DFT results

Within ωB97X-D3(BJ), gaseous Cr(CO)5(PF3)⁺ (doublet, cation of: pentacarbonyl(trifluorophosphine)chromium) is found to have a Hirshfeld charge on Cr of 0.24 e, a net charge on each carbonyl ligand from Hirshfeld population analysis of 0.10 e, a Hirshfeld (stockholder) charge on the trifluorophosphane ligand of 0.21 e, a spin population (Hirshfeld) of the chromium atom of 0.85, a spin population per CO ligand (Hirshfeld) of 0.03 and a Hirshfeld spin population on the trifluorophosphine ligand of 0.02.
gaseous CrO2Et2⁻ (doublet, anion of: diethyldioxochromium) was studied in ωB97X-D3(BJ), where its Hirshfeld charge on Cr equals 0.54 e, its Hirshfeld charge q(O) per atom equals -0.48 e, its Hirshfeld charge of each ethyl fragment equals -0.29 e, its spin population (Hirshfeld) of the chromium atom equals 1.04, its per-atom O Hirshfeld spin population equals -0.04 and its Hirshfeld spin population on each ethyl ligand equals 0.01.